Calculated properties

| Formula | System | Functional | Remark | Initial-state ΔBE(O 1s) vs. the O mean in the defect-free film [eV] | Change in the atom's initial-state O 1s binding energy on introducing the defect [eV] |
|---|---|---|---|---|---|
| a-InGaZnO<sub>4</sub> (cooling rate 270 K/ps) | O atom (bonded to 2 In and 1 Zn; 2.28 Å from the defect) at an O vacancy holding one H (charge +1; as H on metal; the missing O was bonded to 1 In and 3 Zn; nearest metals Zn at 1.9 Å, Zn at 2.3 Å, In at 2.6 Å, Zn at 2.9 Å and Ga at 3.2 Å) | r2SCAN | not checked against measurements; a learned potential made the glass; includes a lasting rearrangement of the glass; without the cell's charged background, about 0.2 eV higher per unit of positive charge; with the core hole its sign may differ | -0.06 | 0.43 |
| amorphous In-Zn-O with In:Zn = 1:3 | O atom (bonded to 1 In and 2 Zn; 3.81 Å from the defect) at interstitial H (charge -1; as a hydroxyl; nearest metals Zn at 2.3 Å, Zn at 2.5 Å, Zn at 2.6 Å, In at 2.7 Å and Zn at 3.0 Å) | r2SCAN | not checked against measurements; a learned potential made the glass; it may ionize in a larger cell; metals trap two of the electrons, and in HSE06 such forms are almost never as stable as charge +1; without the cell's charged background, about 0.2 eV higher per unit of positive charge; with the core hole its sign may differ | -0.51 | -0.01 |
| non-crystalline In–Ga–Zn oxide with [In]:[Ga]:[Zn] = 1:3:6 | O atom (bonded to 1 In, 2 Ga and 1 Zn; 3.17 Å from the defect) at an O vacancy holding one H (charge +1; as H on metal; the missing O was bonded to 1 Ga and 3 Zn; nearest metals Zn at 1.7 Å, Zn at 1.9 Å, Zn at 2.2 Å, Ga at 2.9 Å and Zn at 2.9 Å) | r2SCAN | not checked against measurements; a learned potential made the glass; without the cell's charged background, about 0.2 eV higher per unit of positive charge; with the core hole its sign may differ | 0.23 | 0.31 |